r2SCAN+DMFT at 600 K with a fixed double counting gives MnFe₃B₄ [Pm] (double counting: fixed, bands: r2scan, kelvin: 600) a share of the density of states projected onto magnetic ions at the poorer gap edge in dynamical mean-field theory (0 if there is no gap or a wide band sets it) of 0.00 %.